Relaxed structures from a DFT study of interstitial H near the interface of SiO2 on the polar faces of GaN

They can include metastable forms and reference structures, such as a clean host or a free molecule. Learned potentials proposed many of the starting structures, and made any amorphous part.

A periodic cell (Ga158H13N150O146Si66, net moment 1 μB), relaxed in HSE06:
533
Lattice="11.0371 11.4701 0 -11.9201 11.4701 0 0.483 -0.349 25.1699" pbc="T T T"
N -9.171 8.869 0.445
N 2.311 8.866 0.447
N -3.016 7.225 0.52
N -3.458 18.694 0.515
N -6.878 11.138 0.618
N 4.601 11.137 0.615
N -2.089 4.204 0.709
N 3.231 5.751 0.729
N 0.125 6.499 0.734
N -6.063 8.037 0.697
N 5.416 8.033 0.701
N -2.532 15.672 0.707
N 5.813 16.371 0.747
N 2.789 17.223 0.721
N -0.318 17.967 0.729
N -0.761 9.585 0.833
N -5.666 16.369 0.753
N -1.204 21.055 0.835
N -1.158 1.208 0.916
N 1.019 3.488 0.864
N -3.753 10.377 0.861
N 7.727 10.374 0.857
N 1.458 11.95 0.852
N -10.023 11.951 0.863
N -1.6 12.677 0.911
N -4.715 13.416 0.907
N 6.765 13.416 0.904
N 0.576 14.958 0.853
N -7.799 14.21 0.978
N 3.679 14.21 0.968
Ga -7.4 9.372 1.225
Ga 4.08 9.371 1.228
Ga -3.459 5.452 1.27
Ga 1.889 7.082 1.275
Ga -1.217 7.757 1.265
Ga -4.275 8.57 1.335
Ga 7.206 8.567 1.334
Ga -10.443 10.108 1.327
Ga 1.038 10.108 1.323
Ga -3.9 16.921 1.271
Ga 1.446 18.552 1.269
Ga -1.659 19.226 1.26
Ga -2.493 2.453 1.444
Ga 2.774 4.013 1.447
Ga -0.348 4.758 1.376
Ga 5.007 6.221 1.38
Ga -5.156 11.606 1.401
Ga 6.324 11.605 1.395
Ga -8.193 12.374 1.366
Ga 3.285 12.374 1.361
Ga -2.935 13.921 1.444
Ga 2.331 15.484 1.436
Ga -0.791 16.227 1.371
Ga 4.564 17.694 1.372
Ga 0.57 1.723 1.509
Ga -2.016 10.909 1.502
Ga 9.462 10.909 1.501
Ga 0.129 13.192 1.5
Ga -6.03 14.676 1.536
Ga 5.447 14.677 1.525
N -7.375 9.339 3.223
N 4.104 9.337 3.225
N 1.468 18.539 3.247
N -1.659 19.266 3.247
N -0.319 4.743 3.331
N -3.405 5.516 3.258
N -6.477 6.278 3.31
N 5.001 6.275 3.32
N 1.912 7.067 3.255
N -1.215 7.797 3.252
N -4.275 8.557 3.284
N 7.203 8.554 3.284
N -10.446 10.09 3.287
N 1.034 10.089 3.284
N -8.229 12.38 3.343
N 3.25 12.379 3.335
N -0.764 16.212 3.325
N -3.848 16.983 3.26
N 0.595 1.698 3.428
N -2.512 2.457 3.394
N 2.781 3.997 3.38
N -2.047 10.865 3.422
N 9.43 10.866 3.422
N -5.153 11.612 3.358
N 6.324 11.61 3.352
N 0.153 13.167 3.418
N -2.954 13.926 3.392
N -6.034 14.679 3.448
N 5.444 14.681 3.436
N 2.338 15.469 3.366
Ga 0.134 6.545 3.906
Ga -2.96 7.28 3.94
Ga -6.051 8.071 3.923
Ga 5.428 8.069 3.926
Ga -9.116 8.835 3.93
Ga 2.361 8.837 3.933
Ga 2.788 17.264 3.94
Ga -0.309 18.013 3.9
Ga -3.401 18.746 3.94
Ga -1.177 1.189 4.03
Ga 1.014 3.493 4.004
Ga -2.093 4.259 3.968
Ga -5.149 5.018 3.977
Ga 3.23 5.793 3.951
Ga -0.724 9.563 3.955
Ga -3.826 10.335 3.98
Ga 7.65 10.333 3.974
Ga -6.919 11.098 3.966
Ga 4.558 11.098 3.961
Ga -9.996 11.866 3.97
Ga 1.481 11.867 3.965
Ga -1.618 12.66 4.029
Ga -4.709 13.39 4.024
Ga 6.765 13.391 4.011
Ga -7.818 14.169 4.007
Ga 3.658 14.171 3.994
Ga 0.571 14.963 3.995
Ga -2.534 15.725 3.972
Ga -5.588 16.486 3.987
Ga -1.167 21.029 3.95
N 1.019 3.478 5.937
N -2.09 4.258 5.918
N -5.151 5.02 5.922
N 3.249 5.785 5.896
N 0.148 6.542 5.878
N -2.955 7.291 5.901
N -6.03 8.071 5.892
N 5.447 8.066 5.898
N -9.107 8.847 5.888
N 2.37 8.845 5.894
N -0.713 9.577 5.908
N -3.817 10.34 5.933
N 7.658 10.336 5.927
N -6.908 11.106 5.928
N 4.567 11.103 5.923
N -10.006 11.869 5.924
N 1.471 11.869 5.914
N 6.759 13.401 5.946
N 3.664 14.181 5.936
N 0.576 14.951 5.922
N -2.533 15.721 5.921
N -5.593 16.487 5.934
N 2.81 17.26 5.88
N -0.296 18.012 5.867
N -3.396 18.756 5.902
N -1.156 21.044 5.902
N -1.171 1.179 5.976
N -1.611 12.649 5.969
N -4.713 13.401 5.96
N -7.814 14.18 5.955
Ga -2.516 2.464 6.547
Ga 2.781 4.013 6.543
Ga -0.315 4.752 6.522
Ga 1.926 7.058 6.505
Ga -1.191 7.808 6.532
Ga -8.243 12.379 6.548
Ga 3.23 12.384 6.539
Ga 5.442 14.704 6.547
Ga 2.337 15.487 6.528
Ga -0.755 16.223 6.521
Ga 1.483 18.526 6.496
Ga -1.631 19.274 6.533
Ga 0.614 1.686 6.57
Ga -3.405 5.525 6.593
Ga -6.471 6.292 6.561
Ga 5.009 6.287 6.569
Ga -4.269 8.566 6.572
Ga 7.212 8.559 6.568
Ga -7.345 9.326 6.571
Ga 4.133 9.326 6.569
Ga -10.443 10.093 6.568
Ga 1.037 10.101 6.573
Ga -2.042 10.847 6.564
Ga 9.435 10.836 6.551
Ga -5.138 11.614 6.575
Ga 6.338 11.614 6.561
Ga 0.17 13.161 6.568
Ga -2.945 13.927 6.571
Ga -6.029 14.699 6.563
Ga -3.841 16.987 6.601
N 1.952 7.066 8.44
N 1.507 18.535 8.422
N 0.634 1.684 8.54
N 2.762 4.031 8.481
N -0.319 4.737 8.464
N -6.454 6.293 8.52
N 5.02 6.283 8.532
N -1.196 7.808 8.483
N -4.253 8.573 8.535
N 7.226 8.565 8.533
N -7.325 9.328 8.543
N 4.154 9.325 8.549
N -10.439 10.101 8.541
N -2.015 10.839 8.514
N 9.457 10.829 8.502
N -5.123 11.62 8.527
N 6.354 11.619 8.513
N -8.245 12.386 8.497
N 3.23 12.393 8.481
N 0.196 13.164 8.514
N -2.945 13.911 8.505
N 8.514 13.927 8.479
N -6.033 14.704 8.512
N 5.442 14.713 8.492
N 2.326 15.509 8.453
N -0.764 16.213 8.454
N -1.638 19.283 8.482
N -3.417 5.518 8.559
N 1.045 10.108 8.55
N -3.856 16.98 8.569
Ga 0.177 6.539 8.994
Ga 9.852 12.647 9.041
Ga 3.639 14.22 9.032
Ga -0.262 18.008 8.996
Ga 1.016 3.503 9.134
Ga -2.082 4.227 9.134
Ga 2.363 8.818 9.136
Ga -6.898 11.145 9.117
Ga 4.571 11.157 9.097
Ga -1.581 12.65 9.115
Ga 6.748 13.426 9.129
Ga -7.832 14.21 9.052
Ga 0.579 14.973 9.138
Ga -2.509 15.687 9.147
Ga 2.805 17.265 9.149
Ga 1.919 20.278 9.139
Ga 3.247 5.792 9.165
Ga -2.947 7.297 9.195
Ga -5.99 8.041 9.205
Ga 5.493 8.035 9.196
Ga -0.714 9.558 9.182
Ga 7.696 10.35 9.168
Ga -3.775 10.355 9.183
Ga -9.97 11.864 9.197
Ga 1.494 11.902 9.216
Ga -4.711 13.419 9.154
Ga -5.626 16.463 9.242
Ga 5.845 16.47 9.232
Ga -3.38 18.759 9.197
Ga -1.151 21.023 9.202
N -1.182 1.188 10.945
N 0.242 6.53 10.863
N -7.895 14.243 10.934
N 3.586 14.254 10.911
N -0.203 18.027 10.863
N -1.549 12.638 11.01
N 0.956 3.497 11.148
N -2.092 4.199 11.078
N 3.256 5.796 11.09
N -9.077 8.83 11.088
N 2.419 8.825 11.128
N -3.71 10.371 11.124
N 7.759 10.375 11.111
N -6.913 11.171 11.082
N 4.568 11.178 11.06
N -4.745 13.425 11.106
N 6.716 13.43 11.078
N 0.545 15.02 11.082
N -2.522 15.652 11.091
N 2.83 17.286 11.063
N -2.947 7.279 11.176
N -5.968 8.069 11.225
N 5.513 8.06 11.217
N -0.656 9.475 11.197
N 1.545 11.891 11.246
N 5.798 16.443 11.246
N -3.387 18.74 11.178
N -1.112 20.962 11.209
N -9.952 11.888 11.281
N -5.684 16.438 11.261
Ga 4.192 9.379 11.444
Ga 0.543 1.665 11.501
Ga -7.318 9.367 11.465
Ga -0.356 4.86 11.599
Ga -1.112 7.607 11.642
Ga -0.767 16.331 11.588
Ga 1.103 10.079 11.747
Ga -1.914 10.885 11.738
Ga 9.548 10.885 11.719
Ga -5.087 11.628 11.729
Ga 6.378 11.635 11.699
Ga -8.128 12.528 11.73
Ga 3.337 12.544 11.697
Ga -2.915 13.84 11.713
Ga 8.509 13.877 11.694
Ga -6.159 14.59 11.711
Ga 5.305 14.603 11.695
Ga 2.318 15.519 11.735
Ga -1.551 19.085 11.657
Ga 2.769 4.024 11.762
Ga -3.438 5.456 11.759
Ga 1.913 7.007 11.766
Ga -3.864 16.908 11.761
Ga 1.481 18.49 11.761
Ga -4.191 8.634 11.9
Ga 7.298 8.625 11.882
Ga 0.138 13.233 11.871
Ga 0.649 21.505 11.908
Ga 4.936 6.29 11.956
Ga 4.489 17.761 11.957
O -0.833 6.028 13.07
O -1.275 17.478 13.064
O -7.058 13.485 13.189
O 4.434 13.504 13.172
H 2.754 3.951 13.291
H 1.651 6.979 13.274
O 10.278 11.496 13.315
H 2.364 15.458 13.264
H 1.269 18.38 13.272
O -5.4 11.162 13.42
O 6.069 11.167 13.394
O -3.026 13.198 13.41
O 8.416 13.365 13.426
O -3.288 5.297 13.547
O -1.249 11.189 13.461
O -3.733 16.744 13.551
O -4.078 8.91 13.705
O 7.405 8.917 13.684
O 0.94 21.147 13.651
O 4.69 6.452 13.78
O 1.194 9.8 13.757
O 4.297 17.856 13.783
H 0.346 10.216 14.044
Si -1.873 5.552 14.243
Si -2.303 16.977 14.232
Si 9.242 12.285 14.297
Si 6.951 10.293 14.415
Si -2.23 12.164 14.353
Si -4.552 10.271 14.457
Si -7.009 13.84 14.796
Si 4.465 13.866 14.775
O 3.388 10.603 14.947
O 8.244 11.157 14.916
O -5.916 15.058 14.862
O 5.576 15.058 14.878
O -1.814 15.602 14.904
O -1.362 4.206 14.952
O 2.966 8.03 14.961
Si -9.203 9.443 14.951
O -8.1 10.642 14.982
O -3.281 11.126 15.033
O 2.652 19.519 14.966
Si 3.83 6.639 15.126
Si 2.268 9.455 15.057
Si 3.424 18.106 15.12
O 2.75 5.426 15.303
O -1.881 6.779 15.302
O -8.459 14.335 15.314
O 3.018 14.346 15.299
O 2.314 16.908 15.3
O -2.306 18.187 15.308
O -0.971 1.616 15.443
O -1.378 13.018 15.447
O 0.931 3.416 15.672
O -5.599 10.08 15.692
O 5.912 10.111 15.667
O -6.553 12.6 15.712
O 4.903 12.603 15.679
O 0.488 14.884 15.69
Si -0.643 3.128 15.915
Si 2.432 3.957 15.918
Si -1.08 14.553 15.89
Si 1.989 15.443 15.908
O -4.145 5.776 16.031
Si -6.879 11.026 15.978
Si 4.62 11.036 15.952
O -4.619 17.268 16.016
Si -5.209 15.744 16.152
Si 6.291 15.726 16.171
O 1.36 9.604 16.338
O 0.968 20.985 16.297
Si -3.006 6.879 16.448
Si -3.447 18.344 16.426
O -6.751 6.706 16.536
O 4.681 6.757 16.539
O 8.132 8.451 16.627
O -3.375 8.445 16.683
O -4.097 14.722 16.701
O 7.413 14.704 16.702
O -1.114 9.859 16.865
O -1.522 21.326 16.872
O 5.141 15.848 17.307
O -6.381 15.879 17.266
O -1.646 14.72 17.423
O -1.181 3.275 17.457
O 2.559 4.066 17.502
Si -2.593 9.609 17.506
Si 8.919 9.595 17.478
O -7.349 10.802 17.505
O 4.111 10.791 17.464
O 2.142 15.54 17.492
Si -0.049 21.038 17.515
Si 0.329 9.588 17.571
O -3.552 10.883 17.729
O 7.969 10.886 17.684
Si 5.194 5.888 17.845
O -2.413 6.408 17.876
Si 4.775 17.337 17.854
O -2.879 17.883 17.866
Si -2.707 3.132 18.041
Si -3.164 14.607 18.027
O 0.431 8.149 18.312
O -0.005 19.621 18.318
O -10.657 10.776 18.526
O 0.756 10.791 18.571
O -4.927 6.355 18.689
O 6.53 6.359 18.681
O -3.426 13.228 18.81
O 8.066 13.217 18.81
Si 2.664 4.819 18.908
O 3.99 5.758 18.909
Si 2.238 16.29 18.899
O 3.57 17.219 18.919
O 9.269 9.142 18.999
O -2.165 9.192 19.021
Si -7.148 11.28 19.033
Si 4.335 11.271 19
Si -4.027 11.747 19.023
Si 7.468 11.729 18.984
O -3.16 4.293 19.089
Si -3.394 5.899 19.064
O 5.875 11.717 19.125
O -3.612 15.77 19.077
Si -3.852 17.376 19.056
O 1.381 5.772 19.164
O -5.612 11.739 19.196
O 0.954 17.24 19.159
O -8.035 12.614 19.279
O 3.444 12.6 19.258
Si 0.92 7.262 19.586
Si 0.483 18.729 19.581
O 2.352 15.083 19.947
O 2.781 3.618 19.961
O -7.557 10.036 20.009
O 3.929 10.028 19.98
Si -10.82 11.283 20.064
Si 0.653 11.299 20.117
O 2.212 7.996 20.214
O 1.769 19.455 20.234
O 1.569 1.341 20.333
Si 9.335 10.056 20.34
O 8.044 11.021 20.329
Si -8.885 13.537 20.308
Si 2.614 13.538 20.296
Si -2.138 10.083 20.381
O -3.425 11.049 20.363
O 1.144 12.82 20.356
O -3.381 18.027 20.45
O -2.926 6.557 20.456
O -0.881 11.084 20.549
O 10.591 11.063 20.457
O -0.306 7.109 20.649
O -0.75 18.554 20.638
Si -8.695 9.327 20.932
Si 2.799 9.327 20.924
O -9.92 10.375 21.045
O 1.583 10.38 21.053
Si -1.772 7.327 21.291
Si -2.213 18.788 21.278
O -2.088 8.906 21.469
O -2.515 20.372 21.452
O 3.506 13.648 21.637
O -8.012 13.647 21.662
O -6.583 11.525 22.349
O 4.898 11.517 22.348
O -8.274 8.904 22.447
O 3.219 8.889 22.432
O -1.855 6.748 22.822
Si -7.11 12.963 22.799
Si 4.382 12.961 22.792
O -2.303 18.212 22.812
O -5.768 8.979 23.422
O 5.711 8.975 23.427
O 4.934 4.516 23.503
O 1.124 7.659 23.54
O 5.595 13.734 23.545
O 4.489 15.975 23.502
O -0.862 16.085 23.549
O 0.668 19.134 23.544
O -1.679 2.247 23.626
O -3.11 4.42 23.649
O -0.417 4.617 23.551
O 2.338 5.056 23.577
O -5.898 13.737 23.552
O -2.12 13.715 23.623
O -3.555 15.885 23.648
O 1.896 16.532 23.568
O -4.512 6.579 23.668
O 6.965 6.579 23.67
O 0.682 12.645 23.74
O 1.126 1.191 23.753
O 4.267 6.937 23.828
O 8.313 8.647 23.845
Si 2.309 8.696 23.784
Ga -5.877 10.721 23.788
O -1.572 10.657 23.84
Ga 5.605 10.718 23.79
O 9.911 10.661 23.841
O -4.131 11.233 23.823
O 7.351 11.231 23.821
O 3.832 18.404 23.819
Si 1.849 20.175 23.79
Ga 0.774 5.907 23.945
O -3.172 8.647 23.854
O -9.803 10.215 23.884
O 1.703 10.21 23.873
O 3.254 12.543 23.947
Ga 0.329 17.378 23.939
Si -3.401 18.532 23.95
Si -2.96 7.062 23.956
O -8.222 12.53 23.964
Ga -5.316 15.487 23.968
Ga 6.165 15.488 23.963
Ga -0.619 0.901 24.112
Si -1.679 3.784 24.056
Si 3.785 5.402 24.104
Si -5.744 7.58 24.099
Si 5.733 7.576 24.105
Ga -1.062 12.368 24.108
Si -2.122 15.252 24.054
Si 3.344 16.873 24.096
Si -3.035 10.179 24.265
Si 8.448 10.178 24.26
Si -9.598 11.761 24.277
Si 1.887 11.759 24.266
H 1.512 3.084 25.013
H -0.336 9.353 24.988
H 7.226 13.029 25.05
H 1.067 14.556 25.002
H -0.776 20.825 24.991
H -4.259 13.029 25.054
H -7.238 13.875 25.133
H 4.237 13.873 25.123
